With ωB97X-D3(BJ), we obtain for gaseous ZnS (name: zinc monosulfide) a Zn-S internuclear distance of 2.049 angstrom.